Computed values

MnVFe₁₀ (space group C2/m, no. 12) was studied in MS-PBEl (remark: doubtful: it includes the strain energy of another functional's geometry), where its excess enthalpy over a mechanical mixture of Cmmm MnFe₅ and Cmmm VFe₅ equals -8.227 meV atom⁻¹.